[MACE-MPA-0+D3(BJ) (machine-learned potential)] Ca3H2I4 (I4/mmm), (100) slab, 4.5 Å film: surface energy = 0.35 J/m2
[PBE] m-HfO2, (010) slab, 7.7 Å film (remark: doubtful: it includes the strain energy of another functional's geometry): surface energy = 2.61 J/m2
[optB88-vdW] hexagonal close-packed Rh, (10-11) slab, 10.3 Å film (remark: doubtful: it includes the strain energy of another functional's geometry): surface energy = 2.34 J/m2
[r2SCAN] orthorhombic BaI2, (010) slab, 8.2 Å film (remark: doubtful: it includes the strain energy of another functional's geometry): surface energy = 0.18 J/m2
[PBE] Cu3Sn (P63/mmc), (10-10) slab, 9.7 Å film: surface energy = 0.81 J/m2
[PBE] LaCu2Ge2 (I4/mmm), (100) slab, 6.4 Å film: surface energy = 1.28 J/m2
[RPBE] CsRbH2 (R-3m), (11-20) slab, 8.6 Å film (remark: doubtful: it includes the strain energy of another functional's geometry): surface energy = 0.15 J/m2
[PBE] CuTiGe (Cmcm), (100) slab, 3.8 Å film: surface energy = 1.48 J/m2
[PBEsol] HfMoN2 (P-6m2), (11-20) slab, 3.6 Å film: surface energy = 1.65 J/m2
[r2SCAN] In2Ga2AlP5 (R3m), (11-20) slab, 4.0 Å film (remark: doubtful: it includes the strain energy of another functional's geometry): surface energy = 0.64 J/m2
[EAM (force field)] B33 ZrNi, (010) slab, 4.9 Å film: surface energy = 2.04 J/m2
[PBE] SnSiO4 (P-421m), (001) slab, 11.9 Å film: surface energy = 2.31 J/m2